Simulation summary

Calculations on a Si atom (bonded to 2 O at 1.65 to 1.66 Å and 2 N at 1.70 to 1.71 Å; 1.6 Å from the defect's centre; 1.3 Å into the amorphous Si3N4 from the interface) at an O vacancy (charge +2; 0.2 Å into the amorphous SiO2 from the interface) in a stack of Si3N4 with an overlayer of SiO2 with r2SCAN ΔSCF on HSE06 geometries (remark: atoms' shifts narrowly missed their lab check; one small model of the interface; the defect has rebonded away from its first site; the frozen core made Si's shifts 12% too large in test molecules; not converged with the cell's size) yield a Si 2p core-level shift relative to the same atom in the defect-free structure of 1.77 eV. With r2SCAN ΔSCF on HSE06 geometries, we obtain for a Si atom (bonded to 4 O at 1.57 to 1.73 Å; 2.1 Å from the defect's centre; 1.6 Å into the amorphous SiO2 from the interface) at an O vacancy (charge +2; 3.1 Å into the amorphous SiO2 from the interface) in a stack of Hf0.5Zr0.5O2 on SiO2 (both amorphous) (remark: atoms' shifts narrowly missed their lab check; one small model of the interface; includes a wider rearrangement of the stack; the frozen core made Si's shifts 12% too large in test molecules) a ΔBE(Si 2p) vs. the interior mean of defect-free amorphous SiO2 of 0.70 eV.